According to DFT-r2SCAN, a Zn atom (bonded to 4 O; 3.27 Å from the defect) at interstitial H (charge -1; as H on metal; nearest metals Zn at 1.6 Å, Zn at 1.8 Å, Zn at 3.3 Å, Ga at 3.4 Å and Ga at 3.7 Å) in a-InGaZnO4 at a low density of 5.24 g/cm³ (remark: such values missed their lab check; a learned potential made the glass; usually not the lowest form at this charge) has a ⁶⁷Zn C_Q of 32.0 MHz and an asymmetry parameter of the nuclear quadrupole interaction of 0.30.
At the r2SCAN with semicore states level, a Zn atom (bonded to 4 O at 1.85 to 2.04 Å) in amorphous In-Ga-Zn oxide (In:Ga:Zn = 1:3:2) (defect-free, quenched sample 4) (remark: such values missed their lab check; a learned potential made the glass; the sign means little, as η is near 1) shows a ⁶⁷Zn C_Q of 28.8 MHz.
At the HSE06 on r2SCAN geometries level, a Zn atom (bonded to 4 O; 2.58 Å from the defect) at interstitial H (charge -1; as a hydroxyl; nearest metals Zn at 2.4 Å, Zn at 2.5 Å, Zn at 2.6 Å, In at 2.8 Å and Zn at 3.1 Å) in amorphous InGaZnO_x (In/Ga/Zn molar ratio 1/1/2) (remark: such values missed their lab check; a learned potential made the glass; it may ionize in a larger cell; metals trap two of the electrons, and in HSE06 such forms are almost never as stable as charge +1) shows a ⁶⁷Zn C_Q of -28.8 MHz.
According to HSE06 on r2SCAN geometries, a Zn atom (bonded to 4 O; 2.24 Å from the defect) at interstitial H (charge +1; as a hydroxyl; nearest metals Zn at 2.2 Å, Zn at 2.4 Å, Zn at 2.5 Å, In at 2.6 Å and In at 2.7 Å) in In-Zn-O in the amorphous phase (In:Zn at. ratio 1:1) (remark: such values missed their lab check; a learned potential made the glass; includes a lasting rearrangement of the glass) has a ⁶⁷Zn C_Q of 18.6 MHz.